First-principles data

[r²SCAN] calcium pentafluoroaluminate [P21/c]: shear modulus = 36.3 GPa, Young's modulus = 92.8 GPa, Poisson ratio = 0.28, mass per unit volume = 2.99 g/cm^3, inverse volume compressibility = 68.5 GPa, universal anisotropy index A^U = 1.8